DFT results

r²SCAN+rVV10 run on KCl3 (P21/c, no. 14) finished: shear modulus of elasticity = 5.8 GPa, elastic modulus (E) = 15.1 GPa
DFT-r2SCAN run on CsRb(N3)2 (P4/mbm) finished: shear modulus of elasticity = 7 GPa, elastic modulus (E) = 20 GPa
r²SCAN+rVV10 run on Lu4Nb3VO16 (C2, no. 5) finished: shear modulus of elasticity = 49.7 GPa, elastic modulus (E) = 135 GPa
DFT-r2SCAN run on PbHf(BO3)2 (R-3, no. 148) finished: shear modulus of elasticity = 50 GPa, elastic modulus (E) = 130 GPa
DFT-r2SCAN run on BiRhO3 (Pnma, no. 62) finished: shear modulus of elasticity = 68 GPa, elastic modulus (E) = 182 GPa
DFT-r2SCAN run on NaSnF3 (R3c) finished: shear modulus of elasticity = 8 GPa, elastic modulus (E) = 19.2 GPa
DFT-r2SCAN run on MgNiGa5 (P4/mmm, no. 123) finished: shear modulus of elasticity = 18 GPa, elastic modulus (E) = 50 GPa
DFT-r2SCAN run on ThAgSbO (P4/nmm, no. 129) finished: shear modulus of elasticity = 49 GPa, elastic modulus (E) = 126 GPa
DFT-r2SCAN run on scrutinyite (PbO2) finished: shear modulus of elasticity = 46 GPa, elastic modulus (E) = 123 GPa
DFT-r2SCAN run on rhombohedral BaTiO3 finished: shear modulus of elasticity = 52 GPa, elastic modulus (E) = 135 GPa; vs experiment: BaTiO3 (P4mm): shear modulus 37 GPa (298 K), Young's modulus 110 GPa (298 K, poled ceramic)
r²SCAN+rVV10 run on Na2CaSiS4 (Pc, no. 7) finished: shear modulus of elasticity = 19.5 GPa, elastic modulus (E) = 50 GPa
DFT-r2SCAN run on LiNbO3-type ZnTiO3 finished: shear modulus of elasticity = 79 GPa, elastic modulus (E) = 208 GPa
r²SCAN+rVV10 run on TlInSiF6 (P3m1, no. 156) finished: shear modulus of elasticity = 7 GPa, elastic modulus (E) = 20 GPa
DFT-r2SCAN run on ScSbF6 (R-3) finished: shear modulus of elasticity = 14.3 GPa, elastic modulus (E) = 26.4 GPa
DFT-r2SCAN run on LuB4 (P4/mbm, no. 127) finished: shear modulus of elasticity = 132.9 GPa, elastic modulus (E) = 322 GPa
DFT-r2SCAN run on rhombohedral perovskite BiAlO3 finished: shear modulus of elasticity = 72 GPa, elastic modulus (E) = 183 GPa